DFT results

According to DFT-HSE06, CaPdAgGa [R3m] (on the lattice of CaPdCuGa) has a calculated electronic band gap of 0.00 eV.

At the HISS level, SrCu$_2$SiS$_4$ [I$\bar{4}$2m] shows a θ$_D$ from elastic constants of 301.0 K.

According to DFT-HSE06, PdAgO2 [Pmmm] (+1% biaxial strain in the (001) plane) has an electronic density of states near the Fermi level (within about 0.2 eV) of 0.205 states/eV per atom, an average v$_F$ of 5.043 10⁵ m/s, an E$_{strain}$ of 1.567 meV atom⁻¹ and a half-trace of the in-plane stress tensor (compression negative) of 1.853 GPa.

At the DFT (LDA) level, MgZrIrGa [F-43m] shows a calculated electronic band gap of 1.03 eV.

According to r2SCAN+SOC, Sr$_3$La$_3$AlGa$_2$Si$_3$ [C2] has a V/N of 28.3 Å3/atom.

At the DFT-PBEsol level, Sc$_4$Se$_3$STe$_2$ [C2] (+2% biaxial strain parallel to (010), zero out-of-plane strain) shows an E$_{strain}$ of 8.647 meV atom⁻¹ and a half-trace of the in-plane stress tensor (compression negative) of 2.604 GPa.

At the DFT-PBEsol level, Zr$_2$NbAu [P4/mmm] shows a ⟨ρλ⟩ (orientational average) of 8.676 10⁻¹⁶ Ω m², a (ρλ)_ab of 7.851 10⁻¹⁶ Ω m², a ρ$_0$ × λ (∥ c) of 10.98 10⁻¹⁶ Ω m², a VRH Poisson's ratio of 0.367, a polycrystalline longitudinal elastic wave velocity v$_l$ of 4.372 km s⁻¹ and a transverse elastic wave velocity in the polycrystal of 2.002 km s⁻¹.

According to DFT-PBEsol, Li$_2$In [I4/mmm] has a (ρλ)_ab of 8.971 10⁻¹⁶ Ω m² and a ρ$_0$ × λ (∥ c) of 35.09 10⁻¹⁶ Ω m².

At the DFT-HSE06 level, Cs$_2$NaInI$_4$ [P2/m] shows a calculated electronic band gap of 3.43 eV.

At the DFT-HSE06 level, Sr$_2$Mg$_2$Zn$_3$AgSi$_4$ [Cm] (remark: doubtful: it includes the strain energy of another functional's geometry) shows an energy of mixing ΔE$_{mix}$ (reference states: SrMgAg$_2$Si$_2$ and SrMgZn$_2$Si$_2$, both in space group P$\bar{3}$m1) of -1.196 meV atom⁻¹.

According to TPSSh, In$_4$S$_4$TeSe [Imm2] (+3% shear deformation between [010] and [001]) has a calculated lowest direct band-gap energy E$_{dir}$ of 2.377 eV.

According to rVV10, Hf3Te5Se [R3] has a crystallographic density D$_x$ of 7.543 g/cm³, a nearest-neighbor distance averaged over all atoms of 2.821 Å, a unit cell dimension a of 6.884 Å, a cell parameter along the c axis of 20.16 Å and an avg. NN distance at the Hf site (6 neighbors) of 2.884 Å.

At the AM05+SOC level, Hf3Ni2Ga [P4/mmm] shows a calculated electronic band gap of 0.00 eV.

According to DFT-HSE06, SrNi$_3$ [R$\bar{3}$m] has an average v$_F$ of 4.760 10⁵ m/s.

According to DFT-PBEsol, Mg5Co [P4/mmm] has a V/N of 19.1 Å3/atom.

In experiments on GaS (P63/mmc), the band gap is 2.5 eV. According to DFT-HSE06, GaS [Pnnm] has a calculated electronic band gap of 3.05 eV.

According to DFT-PBEsol, Ge$_4$Sn$_2$SiC [Pm] has a H$_V$ (empirical estimate) of 4.334 GPa, a polycrystalline longitudinal elastic wave velocity v$_l$ of 4.440 km s⁻¹, a transverse elastic wave velocity in the polycrystal of 2.300 km s⁻¹ and a θ$_D$ from elastic constants of 274.7 K.

According to DFT-PBEsol, CsBrF$_2$ [R$\bar{3}$m] (-0.75% (0001) biaxial strain) has an E$_{strain}$ of 0.213 meV atom⁻¹ and a half-trace of the in-plane stress tensor (compression negative) of -0.199 GPa.

According to LAK, InLaCuGa$_2$ [I$\bar{4}$m2] (remark: doubtful: it includes the strain energy of another functional's geometry) has an E$_f$ of -0.50 eV per atom.

At the HSE03 level, ZrTi$_2$ZnIn$_2$ [I4/mmm] shows an electronic density of states near the Fermi level (within about 0.4 eV) of 0.677 states/eV per atom and an energy of mixing ΔE$_{mix}$ (reference states: Zr$_3$ZnIn$_2$ and Ti$_3$ZnIn$_2$, both in space group P4/mmm) of 8.593 meV atom⁻¹.

According to DFT-HSE06, In$_3$BN$_4$ [P$\bar{4}$3m] (at p = 3 GPa) has a V/N of 12.2 Å3/atom.

At the DFT-PBEsol level, Ta4Nb4MnFe [Cmmm] (+2.4% uniaxial strain along [010]) (remark: doubtful) shows an E$_{strain}$ of 7.444 meV atom⁻¹.

According to r2SCAN+rVV10, SnSb2Te4 [R-3m] (-1% uniaxial strain along [1-100]) has an avg. transverse strain ε$_T$ of 0.356 %.

According to vdW-DF-cx+U, AuSO$_4$ [I$\bar{4}$] has an electronic density of states near the Fermi level (within about 0.2 eV) of 0.684 states/eV per atom.

According to MS-B86bl, Ba$_2$ScZrO$_6$ [Fm$\bar{3}$m] has an electronic density of states near the Fermi level (within about 0.2 eV) of 0.687 states/eV per atom.

At the PET-OMAD-S (machine-learned potential) level, Ta$_3$MoW$_4$ [P4/mmm] shows an E$_f$ of -0.07 eV per atom.

At the MACE-MPA-0 (machine-learned potential) level, Sr$_6$AlFeO$_2$ [Fm$\bar{3}$m] (-1.5% [111] uniaxial strain, lateral dimensions fixed) shows an E$_{strain}$ of 1.582 meV atom⁻¹ and a σ$_{uniaxial}$ (tensile > 0) of -1.204 GPa.

According to optB88-vdW, ordered Ga$_{0.5}$Al$_{0.5}$P [C2/m] (remark: doubtful: it includes the strain energy of another functional's geometry) has an E$_f$ of -0.39 eV per atom.

According to MACE-MPA-0 (machine-learned potential), Ni2Cu3 [C2/m] has a lowest zone-center optical phonon frequency (negative if imaginary) of 157.3 cm^-1.

According to DFT-HSE06, ZrNi5 [Cmmm] (on the lattice of TiNi5) (remark: without LO-TO splitting) has a highest Γ-point phonon frequency of 300 cm^-1.

According to DFT-HSE06, Hf$_2$CoN [Cmcm] (uniaxial [010] strain of -1.6%) has a calculated electronic band gap of 0.00 eV.

According to DFT-HSE06, RbCdIrBr$_4$Cl$_2$ [C2] has a calculated lowest direct band-gap energy E$_{dir}$ of 3.382 eV.